First-principles data

At the rev-vdW-DF2//r2SCAN+rVV10 level, the reaction Si(nBu)(OH)3 → C4H11O3Si* + H* (by O-H scission; Si(nBu)(OH)3 = butyltrihydroxysilane) on Cu (111), bare (0.88 nm² surface unit cell) (remark: r2SCAN+rVV10 missed its lab check on barriers; crowded by its periodic images) shows an activation barrier (from the adsorbed state) of 0.98 eV and a transition-state energy (relative to the separated reactants) of 0.16 eV.

At the HSE06-D3(BJ)//r2SCAN+rVV10 level, the etch step (*Ge)(*Si)SiF2 + HF(g) → (*Ge)SiF3 + *SiH (HF breaking the Si-Si back bond; once the site has reacted with 1 F2) on dimerized Si0.5Ge0.5(100)-(2×1) with all dimer atoms singly capped by fluorine (at the Si that starts bonded to F at 1.59, F at 1.59, Si at 2.34 and Ge at 2.38 Å, whose 2.34 Å bond breaks, 1.22 nm² cell) (remark: r2SCAN+rVV10 missed its lab check on barriers; one random arrangement of the alloy) shows an activation barrier (from the adsorbed state) of 1.59 eV, a transition-state energy (relative to the separated reactants) of 1.20 eV and a reverse barrier of 2.25 eV.

At the HSE06-D3(BJ)//r2SCAN+rVV10 level, the etch step (*N)2(*NH)SiCl + HCl(g) → (*N)2SiCl2···*NH2 (HCl adding across the Si-N back bond (to *NH)) on (0001) surface of β-Si3N4 terminated by Cl (6.0 nm⁻²) and NH (6.0 nm⁻²) (1.50 nm² supercell) (remark: r2SCAN+rVV10 missed its lab check on barriers) shows an activation barrier (from the adsorbed state) of 1.99 eV, a transition-state energy (relative to the separated reactants) of 1.80 eV, a reverse barrier of 0.08 eV and an overall barrier (largest rise from any state to a later one) of 1.99 eV.

At the r2SCAN+rVV10 level, the reaction H2O → OH* + H* (dissociative adsorption) on bare α-quartz SiO2(0001), closed by siloxane bridges (1.44 nm² cell) (remark: this method missed its lab check on barriers; may be largely strain; the products lie above the transition state; the saddle covers only part of the step) shows an activation barrier (from the adsorbed state) of 1.58 eV and a transition-state energy (relative to the separated reactants) of 1.38 eV.